At the r2SCAN meta-GGA level, a CsCl-type VRu(110) slab (12.6 Å thick) shows a vacuum work function of 4.6 eV.